With HSE06 hybrid DFT, we obtain for a chromium atom occupying a silicon lattice site in 3C-carborundum (No. 216) (3C polytype, charge +1, spin 1/2, about D2d symmetry, nucleus: C with 1 Cr at 1.90 Å and 3 Si at 1.90 to 1.92 Å, 1.9 Å from the atom with the most spin, mean of 4 alike) a smallest-magnitude principal value of the ¹³C hyperfine tensor of -24.4 MHz, a middle principal component of the carbon-13 HFC tensor (ordered by magnitude) of -31.0 MHz, an A(¹³C) principal value (largest in magnitude) of -34.6 MHz and a core-polarization correction to the ¹³C Fermi-contact hyperfine coupling of 8.52 MHz.